First-principles data

When trigonal PtCu2 (space group #164) (biaxially strained by +0.5% in the (0001) plane) is calculated with PET-MAD-S 1.6 (machine-learned potential), the energy difference ΔE with respect to the unstrained lattice is 0.660 meV/atom and the mean in-plane stress (negative in compression) is 1.592 GPa. We ran GFN1-xTB (tight binding) on zinc-blende Si0.5Ge0.5 (biaxially strained by +0.5% in the (001) plane) and found that its energy difference ΔE with respect to the unstrained lattice is 0.426 meV/atom and its mean in-plane stress (negative in compression) is 0.573 GPa. We ran PET-OMat-S (machine-learned potential) on tetragonal ordered BaZr0.5Ti0.5O3 (space group #123) (biaxially strained by -0.8% in the (100) plane) and found that its energy difference ΔE with respect to the unstrained lattice is 1.810 meV/atom and its mean in-plane stress (negative in compression) is -2.607 GPa. We ran DFT-LDA on Mg2SiGeO6 (space group R3) (+1% biaxial strain in the (0001) plane) and found that its energy difference ΔE with respect to the unstrained lattice is 2.672 meV/atom and its mean in-plane stress (negative in compression) is 5.068 GPa. When rhombohedral perovskite CsGeCl3 (biaxially strained by -0.75% in the (0001) plane) is calculated with DFT (PBE), the energy difference ΔE with respect to the unstrained lattice is 0.273 meV/atom and the mean in-plane stress (negative in compression) is -0.121 GPa. When monoclinic ordered Cd0.8Zn0.2Te (space group #8) (biaxially strained by -1% in the (001) plane) is calculated with Stillinger-Weber (force field), the energy difference ΔE with respect to the unstrained lattice is 1.507 meV/atom and the mean in-plane stress (negative in compression) is -0.744 GPa. When schuetteite (Hg3SO6) (space group #152) (biaxially strained by +2.4% in the (0001) plane) is calculated with r²SCAN+D3(BJ), the energy difference ΔE with respect to the unstrained lattice is 8.416 meV/atom and the mean in-plane stress (negative in compression) is 3.851 GPa. We ran MACE-MPA-0 (machine-learned potential) on RuCoNi (space group C2/m) (+3% uniaxial strain along [010], other dimensions held) and found that its energy difference ΔE with respect to the unstrained lattice is 11.48 meV/atom and its uniaxial stress σ (positive in tension) is 9.770 GPa. When InCrO3 (space group R3c) (+2% biaxial strain in the (10-10) plane) is calculated with MACE-MPA-0 (machine-learned potential), the energy difference ΔE with respect to the unstrained lattice is 7.483 meV/atom and the mean in-plane stress (negative in compression) is 5.131 GPa. When monoclinic ordered Ge0.5Si0.5O2 (space group #5) (biaxially strained by -0.75% in the (001) plane) is calculated with PET-MAD-S 1.6 (machine-learned potential), the energy difference ΔE with respect to the unstrained lattice is 0.395 meV/atom and the mean in-plane stress (negative in compression) is -0.542 GPa. When orthorhombic NbW2Mo2Si10 (space group #69) (biaxially strained by +0.8% in the (100) plane) is calculated with PET-OMAD-S (machine-learned potential), the energy difference ΔE with respect to the unstrained lattice is 2.685 meV/atom and the mean in-plane stress (negative in compression) is 3.857 GPa. When rhombohedral ordered Sc0.8Al0.2N (space group #166) (strained +3.6% in shear between [11-20] and [0001]) is calculated with MACE-MPA-0 (machine-learned potential), the energy difference ΔE with respect to the unstrained lattice is 6.221 meV/atom and the shearing stress is 5.076 GPa. When tetragonal SrLaFe2O6 (space group #123) (+2% axial strain along [001] at fixed cross-section) is calculated with MACE-MPA-0 (machine-learned potential), the energy difference ΔE with respect to the unstrained lattice is 3.546 meV/atom and the uniaxial stress σ (positive in tension) is 4.524 GPa. We ran PET-OMat-S (machine-learned potential) on monoclinic Co3Ni3Sn4S4 (space group #8) (biaxially strained by +0.8% in the (001) plane) and found that its energy difference ΔE with respect to the unstrained lattice is 0.898 meV/atom and its mean in-plane stress (negative in compression) is 1.094 GPa. When cubic SnTe2 (space group #227) (+3% (001) biaxial strain, out-of-plane dimension fixed) is calculated with r2SCAN meta-GGA (remark: doubtful: it includes the strain energy of another functional's geometry), the energy difference ΔE with respect to the unstrained lattice is -42.06 meV/atom. We ran DFT (PBEsol) on orthorhombic Ir2PtCuAl8 (space group #21) (+2.4% axial strain along [001] at fixed cross-section) and found that its energy difference ΔE with respect to the unstrained lattice is 5.603 meV/atom and its uniaxial stress σ (positive in tension) is 4.743 GPa. We ran DFT (PBEsol) on rhombohedral Ca3WO6 (space group #148) (biaxially strained by -1% in the (0001) plane) and found that its energy difference ΔE with respect to the unstrained lattice is 1.811 meV/atom and its mean in-plane stress (negative in compression) is -1.830 GPa. We ran MACE-MPA-0 (machine-learned potential) on orthorhombic Ru3IrO8 (space group #65) (biaxially strained by -1% in the (010) plane) and found that its energy difference ΔE with respect to the unstrained lattice is 3.382 meV/atom and its mean in-plane stress (negative in compression) is -4.967 GPa. When FeAsS (space group P21/c) (-0.75% biaxial strain in the (001) plane) is calculated with PET-OMAD-S (machine-learned potential), the energy difference ΔE with respect to the unstrained lattice is 1.856 meV/atom and the mean in-plane stress (negative in compression) is -2.917 GPa. When zinc-blende CdS (space group F-43m) (-3% biaxial strain in the (001) plane) is calculated with DFT (PBEsol), the energy difference ΔE with respect to the unstrained lattice is 7.496 meV/atom and the mean in-plane stress (negative in compression) is -1.584 GPa. We ran MACE-MPA-0 (machine-learned potential) on tetragonal ordered InSb0.5As0.5 (space group #115) (uniaxial strain ∥ [001]: -1.5%) and found that its energy difference ΔE with respect to the unstrained lattice is 0.648 meV/atom and its uniaxial stress σ (positive in tension) is -0.412 GPa. We ran PET-OMAD-S (machine-learned potential) on tetragonal MgPbO2 (space group #129) (uniaxial strain ∥ [001]: +0.8%) and found that its energy difference ΔE with respect to the unstrained lattice is 0.113 meV/atom and its uniaxial stress σ (positive in tension) is 0.212 GPa. We ran MACE-MPA-0 (machine-learned potential) on TaTiRu2 (space group P4/mmm) (+4.5% shear strain between [110] and [001]) and found that its energy difference ΔE with respect to the unstrained lattice is 6.647 meV/atom and its shearing stress is 3.150 GPa. We ran MACE-MPA-0 (machine-learned potential) on orthorhombic ZrNiGe2 (space group #31) (biaxially strained by -2% in the (010) plane) and found that its energy difference ΔE with respect to the unstrained lattice is 6.596 meV/atom and its mean in-plane stress (negative in compression) is -3.264 GPa. We ran SevenNet-l3i5+D3(BJ) (machine-learned potential) on trigonal ordered In0.5Ga0.5Se0.75Te0.25 (space group #156) (strained +1.2% in shear between [11-20] and [0001]) and found that its energy difference ΔE with respect to the unstrained lattice is 0.074 meV/atom and its shearing stress is 0.070 GPa. When tetragonal AlInMnNi (space group #123) (+3% (001) biaxial strain, out-of-plane dimension fixed) is calculated with MACE-MPA-0 (machine-learned potential), the energy difference ΔE with respect to the unstrained lattice is 16.23 meV/atom and the mean in-plane stress (negative in compression) is 5.472 GPa. We ran DFT (PBEsol) on orthorhombic CaCdS2O8 (space group #38) (uniaxial strain ∥ [100]: +2.4%) and found that its energy difference ΔE with respect to the unstrained lattice is 2.577 meV/atom and its uniaxial stress σ (positive in tension) is 2.974 GPa. When monoclinic ordered In0.5Ga0.5P (space group #8) (uniaxial strain ∥ [100]: +1.5%) is calculated with GFN1-xTB (tight binding), the energy difference ΔE with respect to the unstrained lattice is 1.470 meV/atom and the uniaxial stress σ (positive in tension) is 1.314 GPa. When tetragonal Be2RuPt (space group #123) (strained +1.2% in shear between [100] and [001]) is calculated with PET-OMAD-S (machine-learned potential), the energy difference ΔE with respect to the unstrained lattice is 0.494 meV/atom and the shearing stress is 1.220 GPa. When wurtzite AlN (space group P63mc) (+0.8% uniaxial strain along [11-20]) is calculated with DFT (PBE), the energy difference ΔE with respect to the unstrained lattice is 0.666 meV/atom and the uniaxial stress σ (positive in tension) is 2.461 GPa. We ran WC on MgZnSe2 (space group P4/mmm) (+6.75% shear strain between [110] and [001]) and found that its energy difference ΔE with respect to the unstrained lattice is 10.77 meV/atom and its shearing stress is 2.549 GPa. When HgZnTe2 (space group P3m1) (-1.5% biaxial strain in the (0001) plane) is calculated with Stillinger-Weber (force field), the energy difference ΔE with respect to the unstrained lattice is 3.682 meV/atom and the mean in-plane stress (negative in compression) is -1.251 GPa.